Co₃AgAl₄ [P3m1, trigonal] | rVV10 | B_0: 116 GPa
Mg₆Cd₂Zn₄Te₃Se₉ [Pm, monoclinic] | HSE06 | energy at which optical absorption first reaches 10 per micrometre: 3.512 eV | reflectance at 589 nm: 20.08 % | refractive index at 589 nm: 2.623 | k (589 nm): 0.058 | refractive index at 193 nm: 2.528 | k (193 nm): 2.076
TaTi₃C₄ [Pm-3m, cubic] | PET-MAD-S 1.6 (machine-learned potential) | min. optical phonon freq. at Γ (imag. as negative): 178.5 1/cm
Ag₃In₅ [Cm, monoclinic] | HISS | average volume per atom: 22.4 A^3/atom
α-oxygen (O), at 1.5 GPa | HSE06+D3 | effective mass of electrons: 1.75 mₑ
SrIrRhO6 [P-31m] | LDA (remark: doubtful: it includes the strain energy of another functional's geometry) | enthalpy of formation: -1.68 eV/atom
MoP₂ [C2/m, monoclinic], uniaxially strained by +2.4% along [001] | r²SCAN+SOC | near-Fermi-level density of states (DOS, window half-width ≈ 0.2 eV): 0.201 states/eV per atom | strain-induced change in total energy: 8.191 meV/atom | tension-positive uniaxial stress: 7.620 GPa
Al₇P₅As₂ [I-4m2, tetragonal] | PBEsol (remark: doubtful) | effective mass of electrons: 0.42 mₑ
filled skutterudite LaRu₄Sb₁₂, uniaxially strained by -0.75% along [001] | PET-OMAD-S (machine-learned potential) | average volume per atom: 23.3 A^3/atom
Bi₂Se [P-3m1, trigonal] | HSE03 | computed energy band gap: 0.00 eV
Sr3CaSe4 [Pm-3m], +2.25% shear strain between [110] and [001] | PBEsol | min. optical phonon freq. at Γ (imag. as negative): 64.60 1/cm | average ε_∞: 5.531 | directionally averaged long-wavelength refractive index: 2.352
SnGeO3 [P-31m] | r²SCAN+rVV10 | ρ_calc: 6.098 g cm⁻³ | mean nearest-neighbor separation: 2.023 angstrom | lattice parameter a: 5.546 angstrom | unit cell dimension c: 4.893 angstrom | average distance from the O site to the atoms in its nearest-neighbour shell: 2.006 angstrom